DD-r2SCAN run on α-Al2O3 (R-3c), Na on Al's site, net spin 3 μB at charge +1 and 2 μB at charge 0 (remark: the spin is unsure; such values missed their lab check) finished: photon energy of vertical emission on electron capture at charge +1, if radiative = 6.74 eV, E_opt (vertical), electron photoionization to the conduction band from charge 0 = 9.86 eV, vertical photoluminescence energy for hole capture at charge 0 = 0.29 eV, vertical optical transition energy for hole ionization at q = +1 = 3.41 eV
DD-r2SCAN run on monoclinic HfO2 (P21/c), W on Hf's site next to a vacancy of Hf, net spin 0 μB at charge -2 and 1 μB at charge -3 (remark: such values missed their lab check) finished: photon energy of vertical emission on electron capture at charge -2, if radiative = 1.30 eV, E_opt (vertical), electron photoionization to the conduction band from charge -3 = 3.32 eV
HISS run on HZO (Pc), Rh_Hf, total magnetization (μB): 0 for q = -1, 1 for q = -2 (remark: such values missed their lab check) finished: photon energy of vertical emission on electron capture at charge -1, if radiative = 0.79 eV, E_opt (vertical), electron photoionization to the conduction band from charge -2 = 3.97 eV
DFT (r2SCAN) run on diamond (carbon), Ag_C, total magnetization (μB): 2 for q = +1, 3 for q = 0 (remark: the spin is unsure; such energies were too low in their lab check) finished: photon energy of vertical emission on electron capture at charge +1, if radiative = 3.14 eV, E_opt (vertical), electron photoionization to the conduction band from charge 0 = 3.43 eV, vertical photoluminescence energy for hole capture at charge 0 = 0.93 eV, vertical optical transition energy for hole ionization at q = +1 = 1.21 eV
hybrid DFT (HSE06) run on 4H-SiC (P63mc), Si on C's site next to interstitial O, on the quasi-cubic site of C, net spin 1 μB at charge +3 and 0 μB at charge +2 (remark: one charge is never the lowest (negative U); such energies were too low in their lab check) finished: photon energy of vertical emission on electron capture at charge +3, if radiative = 2.51 eV, vertical optical transition energy for hole ionization at q = +3 = 0.63 eV
hybrid DFT (HSE06) run on silicon, Sb_Si-As_Si, total magnetization (μB): 0 for q = +2, 1 for q = +1 (remark: the pair isn't bound at some charges; such energies were too low in their lab check) finished: photon energy of vertical emission on electron capture at charge +2, if radiative = 0.31 eV, E_opt (vertical), electron photoionization to the conduction band from charge +1 = 0.45 eV, vertical photoluminescence energy for hole capture at charge +1 = 0.69 eV, vertical optical transition energy for hole ionization at q = +2 = 0.83 eV